Calculated properties

Formula	Case	Theory	Remark	Result
gas-phase conversion of Mo(NH2)2Cl3 to Mo(NH2)3Cl2 via protonolysis by NH3 with release of HCl	-	CCSD(T)//ωB97X-D3(BJ)	the same calculation in ωB97M-V missed its lab check on transition metals' reaction enthalpies	heat of reaction ΔH at 298 K 24.8 kJ/mol
exchange reaction TaH(CH3)2Cl2(g) + SiH4(g) → TaH2(CH3)Cl2(g) + SiH3CH3(g)	-	PW6B95-D3(BJ)//ωB97X-D3(BJ)	not checked against measurements	heat of reaction ΔH at 298 K 8.6 kJ/mol
abstraction SiCl(CH3)3(g) + CF3(g) → SiCl(CH2)(CH3)2(g) + CHF3(g)	-	PBE0-D3(BJ)//ωB97X-D3(BJ)	-	heat of reaction ΔH at 298 K -11.7 kJ/mol
the gas-phase reaction IrI3 + NH3 → IrI2(NH2) + HI	-	CCSD(T)//PBE0-D3(BJ)	not checked against measurements; a ground state's spin is unsure; the program warned about an electronic state	heat of reaction at 298 K (ΔH, negative if exothermic) 40.2 kJ/mol
gas-phase conversion of SiBr4 to SiBr3NHC(CH3)3 via protonolysis by (CH3)3CNH2 with release of HBr	-	r2SCAN-D4//ωB97X-D3(BJ)	-	heat of reaction ΔH at 298 K 6.4 kJ/mol
exchange reaction TaHBr4(g) + AlH3(g) → TaH2Br3(g) + AlH2Br(g)	-	PBE0-D3(BJ)//ωB97X-D3(BJ)	not checked against measurements	heat of reaction ΔH at 298 K -17.8 kJ/mol
gas-phase conversion of PtCl2(CO)2 to Pt(CH3S)Cl(CO)2 via protonolysis by CH3SH with release of HCl	-	PW6B95-D3(BJ)//ωB97X-D3(BJ)	the same calculation in ωB97M-V missed its lab check on transition metals' reaction enthalpies	heat of reaction ΔH at 298 K -4.3 kJ/mol
gas-phase OA reaction Pt(CH3)2(cod) + GeH4 ⟶ PtH(GeH3)(CH3)2(cod)	cod: 1,5-cyclooctadiene	ωB97M-V//ωB97X-D3(BJ)	this method missed its lab check on transition metals' reaction enthalpies; the path may end in a higher isomer of the product	heat of reaction ΔH at 298 K 12.4 kJ/mol; free enthalpy of reaction Δ_rG at 100 °C and 1 bar 71.8 kJ/mol; free enthalpy of reaction Δ_rG at 200 °C and 1 bar 88.0 kJ/mol; free enthalpy of reaction Δ_rG at 300 °C and 1 bar 104.0 kJ/mol; free enthalpy of reaction Δ_rG at 400 °C and 1 bar 119.9 kJ/mol
vapor-phase conversion of ReF6 to Re((CH3)3CNH)F5 by protonolysis with (CH3)3CNH2 (byproduct HF)	-	PBE0-D3(BJ)//ωB97X-D3(BJ)	the same calculation in ωB97M-V missed its lab check on transition metals' reaction enthalpies; strong spin-orbit coupling is left out	heat of reaction ΔH at 298 K -60.2 kJ/mol
gas-phase oxygen atom transfer reaction NiCl2 + N2O → NiOCl2 + N2	-	CCSD(T)//ωB97X-D3(BJ)	the same calculation in ωB97M-V missed its lab check on transition metals' reaction enthalpies; a large T1 diagnostic	heat of reaction ΔH at 298 K 54.7 kJ/mol
the gas-phase abstraction IrCl(CO)3 + CH3 → Ir(CO)3 + CH3Cl	-	CCSD(T)//ωB97X-D3(BJ)	the same calculation in ωB97M-V missed its lab check on transition metals' reaction enthalpies; strong spin-orbit coupling is left out	heat of reaction ΔH at 298 K 45.0 kJ/mol
the gas-phase reaction MoO2Br2 + Si(NH2)(OSiH3)3 → MoO(OSi(OSiH3)3)(NH2)Br2	second reactant: a molecular model of an amino group on oxide; surface modeled: silicon oxynitride	ωB97M-V//ωB97X-D3(BJ)	not checked against measurements; the new group bends back onto the metal, which a surface may not allow	heat of reaction ΔH at 298 K -50.8 kJ/mol; free enthalpy of reaction Δ_rG at 100 °C and 1 bar 32.4 kJ/mol; free enthalpy of reaction Δ_rG at 200 °C and 1 bar 54.5 kJ/mol; free enthalpy of reaction Δ_rG at 300 °C and 1 bar 76.3 kJ/mol; free enthalpy of reaction Δ_rG at 400 °C and 1 bar 97.8 kJ/mol
exchange reaction VCl4(g) + AlH(CH3)2(g) → VHCl3(g) + Al(CH3)2Cl(g)	-	CCSD(T)//ωB97X-D3(BJ)	not checked against measurements	heat of reaction ΔH at 298 K -41.4 kJ/mol
oxidative addition reaction Ir(Me-amd)(CO)2(g) + SiH2Cl2(g) → IrH(Me-amd)(SiHCl2)(CO)2(g)	Me-amd: N,N'-dimethylacetamidinate	ωB97M-V//ωB97X-D3(BJ)	this method missed its lab check on transition metals' reaction enthalpies	heat of reaction ΔH at 298 K -92.7 kJ/mol; free enthalpy of reaction Δ_rG at 100 °C and 1 bar -24.4 kJ/mol; free enthalpy of reaction Δ_rG at 200 °C and 1 bar -5.6 kJ/mol; free enthalpy of reaction Δ_rG at 300 °C and 1 bar 13.1 kJ/mol; free enthalpy of reaction Δ_rG at 400 °C and 1 bar 31.7 kJ/mol
gas-phase conversion of Si(CH3)(NH2)3 to Si(NH2)4 via protonolysis by NH3 with release of CH4	-	CCSD(T)//ωB97X-D3(BJ)	-	heat of reaction ΔH at 298 K -73.5 kJ/mol
gas-phase abstraction Rh(C2H4)2(acac) + Cl → Rh(CH3C(O)CHC(CH2)O)(C2H4)2 + HCl	acac: acetylacetonate	r2SCAN-D4//ωB97X-D3(BJ)	the same calculation in ωB97M-V missed its lab check on transition metals' reaction enthalpies	heat of reaction ΔH at 298 K -56.6 kJ/mol
the gas-phase silylation InF3 + SiHCl3 → In(SiCl3)F2 + HF	-	r2SCAN-D4//ωB97X-D3(BJ)	not checked against measurements	heat of reaction ΔH at 298 K 0.3 kJ/mol
gas-phase conversion of BCl3 to BCl2OCH2CH3 via protonolysis by CH3CH2OH with release of HCl	-	ωB97M-V//ωB97X-D3(BJ)	-	heat of reaction ΔH at 298 K -71.0 kJ/mol; free enthalpy of reaction Δ_rG at 100 °C and 1 bar -66.1 kJ/mol; free enthalpy of reaction Δ_rG at 200 °C and 1 bar -64.4 kJ/mol; free enthalpy of reaction Δ_rG at 300 °C and 1 bar -62.7 kJ/mol; free enthalpy of reaction Δ_rG at 400 °C and 1 bar -61.1 kJ/mol
gas-phase ligand exchange VOCl3 + Al(N(CH3)2)3 → VO(N(CH3)2)Cl2 + Al(N(CH3)2)2Cl	-	PBE0-D3(BJ)//ωB97X-D3(BJ)	not checked against measurements	heat of reaction ΔH at 298 K -103.2 kJ/mol
vapor-phase SiHCl insertion into a bond of In(CH3)3 producing In(SiHClCH3)(CH3)2	-	r2SCAN-D4//ωB97X-D3(BJ)	-	heat of reaction ΔH at 298 K -254.7 kJ/mol
gas-phase protolysis Pt(CH3)2(NH2)Cp + NH3 → Pt(CH3)(NH2)2Cp + CH4	-	CCSD(T)//ωB97X-D3(BJ)	the same calculation in ωB97M-V missed its lab check on transition metals' reaction enthalpies	heat of reaction ΔH at 298 K 30.5 kJ/mol
gas-phase conversion of PtHF5 to PtH2F4 via protonolysis by H2 with release of HF	-	PBE0-D3(BJ)//ωB97X-D3(BJ)	the same calculation in ωB97M-V missed its lab check on transition metals' reaction enthalpies; a species has a lower, rearranged form; strong spin-orbit coupling is left out	heat of reaction ΔH at 298 K -450.8 kJ/mol
gas-phase conversion of AlH(CH3)2 to Al(CH3CH2O)(CH3)2 via protonolysis by CH3CH2OH with release of H2	-	CCSD(T)//ωB97X-D3(BJ)	-	heat of reaction ΔH at 298 K -134.8 kJ/mol
gas-phase conversion of SiHClI2 to SiHI3 via protonolysis by HI with release of HCl	-	PW6B95-D3(BJ)//ωB97X-D3(BJ)	-	heat of reaction ΔH at 298 K 11.3 kJ/mol